First-principles data

PBEsol + Landauer transport gives the Cl-doped Σ5 (001) twist grain boundary of fcc Rh (solute in place of Rh, solute density per area 2.77 nm⁻²) (remark: the same calculation in r2SCAN missed its lab check on pure metals' clean boundaries; may not be converged) a segregation-induced change in GB specific resistance of 0.116 fΩ m², an AR of 0.537 fΩ m², a 1 − T̄ (T̄ = mean electron transmission probability) of 55.9 % and a Landauer conductance divided by cross-sectional area of 1.041 ×10¹⁵ S/m².
r2SCAN + Landauer transport gives Cu on the Ru site at the Σ3 (111)[1-10] symmetric tilt grain boundary of CsCl-type RuAl (6.49 at/nm² of solute) (remark: this method missed its lab check on pure metals' clean boundaries; the solute hardly binds there; the solute's site lies off the boundary plane; may not be converged) a segregation-induced change in GB specific resistance of -0.31 fΩ m², an AR of 1.19 fΩ m², a 1 − T̄ (T̄ = mean electron transmission probability) of 62.3 % and a Landauer conductance divided by cross-sectional area of 0.5230 ×10¹⁵ S/m².
LAK + Landauer transport predicts that W at the Σ19 (116)[1-10] symmetric tilt grain boundary in bcc Mo (substituting for Mo, 3.27 solute atoms per nm²) (remark: the same calculation in r2SCAN missed its lab check on pure metals' clean boundaries; the solute hardly binds there; the solute's site lies off the boundary plane; may not be converged) has a segregation-induced change in GB specific resistance of 0.013 fΩ m², an AR of 0.910 fΩ m², a 1 − T̄ (T̄ = mean electron transmission probability) of 52.1 % and a Landauer conductance divided by cross-sectional area of 0.5723 ×10¹⁵ S/m².
LAK + Landauer transport gives interstitial C at the asymmetric 86° grain boundary (8 -9 1 5)/(4 -3 -1 -15) in hcp Ru (site ranked 71 of 84 from the most stable by a learned potential, 0.97 solute atoms per nm²) (remark: the same calculation in r2SCAN missed its lab check on pure metals' clean boundaries) a segregation-induced change in GB specific resistance of 0.036 fΩ m², an AR of 0.858 fΩ m², a mean electron reflection probability for incidence from the (8 -9 1 5) grain of 55.6 %, a mean electron reflection probability for incidence from the (4 -3 -1 -15) grain of 61.4 % and a Landauer conductance divided by cross-sectional area of 0.6821 ×10¹⁵ S/m².
LAK + Landauer transport gives Ta at the Σ3 (111)[1-10] symmetric tilt grain boundary (coherent twin) in fcc Cu (substituting for Cu, 1.51 solute atoms per nm²) (remark: the same calculation in r2SCAN missed its lab check on pure metals' clean boundaries; the solute hardly binds there; the solute's site lies off the boundary plane; may not be converged) a segregation-induced change in GB specific resistance of 0.368 fΩ m², an AR of 0.394 fΩ m², a 1 − T̄ (T̄ = mean electron transmission probability) of 30.5 % and a Landauer conductance divided by cross-sectional area of 0.7750 ×10¹⁵ S/m².
r2SCAN + Landauer transport predicts that S at the asymmetric 52.2° grain boundary (3 -4 0)/(2 -11 10) (Σ75) in fcc Ir (lowest arrangement found, 3.61 solute atoms per nm²) (remark: this method missed its lab check on pure metals' clean boundaries; the solute changed the boundary's structure) has a segregation-induced change in GB specific resistance of 0.118 fΩ m², an AR of 0.704 fΩ m², a mean electron reflection probability for incidence from the (3 -4 0) grain of 59.1 %, a mean electron reflection probability for incidence from the (2 -11 10) grain of 58.5 % and a Landauer conductance divided by cross-sectional area of 0.8344 ×10¹⁵ S/m².
LAK + Landauer transport predicts that C (interstitial) at a grain boundary in NiAl (CsCl prototype, symmetric tilt, Σ5 (210)[001]) (5.45 at/nm² of solute) (remark: the same calculation in r2SCAN missed its lab check on pure metals' clean boundaries; the solute changed the boundary's structure; may not be converged) has a segregation-induced change in GB specific resistance of 0.125 fΩ m², an AR of 0.977 fΩ m², a 1 − T̄ (T̄ = mean electron transmission probability) of 49.8 % and a Landauer conductance divided by cross-sectional area of 0.5095 ×10¹⁵ S/m².
PBEsol + Landauer transport gives Σ5 (310)[001] symmetric tilt grain boundary of Cu3Au-type Al3Sc with substitutional S on Sc sites (0.95 at/nm² of solute) (remark: the same calculation in r2SCAN missed its lab check on pure metals' clean boundaries; may not be converged) a segregation-induced change in GB specific resistance of 0.22 fΩ m², an AR of 1.98 fΩ m², a 1 − T̄ (T̄ = mean electron transmission probability) of 53.5 % and a Landauer conductance divided by cross-sectional area of 0.2702 ×10¹⁵ S/m².
PBEsol + Landauer transport predicts that Si substituting for Al at the (101)[010] symmetric tilt grain boundary in θ-CuAl2 (1.08 solute atoms per nm²) (remark: the same calculation in r2SCAN missed its lab check on pure metals' clean boundaries; a lower structure of the clean boundary exists; may not be converged) has a segregation-induced change in GB specific resistance of 0.029 fΩ m², an AR of 0.666 fΩ m², a 1 − T̄ (T̄ = mean electron transmission probability) of 40.2 % and a Landauer conductance divided by cross-sectional area of 0.6041 ×10¹⁵ S/m².
r2SCAN + Landauer transport predicts that interstitial B at the Σ5 (310)[001] symmetric tilt grain boundary in fluorite CoSi2 (1.12 at/nm² of solute) (remark: this method missed its lab check on pure metals' clean boundaries; a lower structure may exist; may not be converged) has a segregation-induced change in GB specific resistance of 0.44 fΩ m², an AR of 2.79 fΩ m², a 1 − T̄ (T̄ = mean electron transmission probability) of 68.9 % and a Landauer conductance divided by cross-sectional area of 0.2470 ×10¹⁵ S/m².
PBEsol + Landauer transport gives the interstitially F-doped (110) twin boundary in MnP-type NiSi (1.47 at/nm² of solute) (remark: the same calculation in r2SCAN missed its lab check on pure metals' clean boundaries) a segregation-induced change in GB specific resistance of 0.44 fΩ m², an AR of 1.58 fΩ m², a 1 − T̄ (T̄ = mean electron transmission probability) of 49.4 % and a Landauer conductance divided by cross-sectional area of 0.3123 ×10¹⁵ S/m².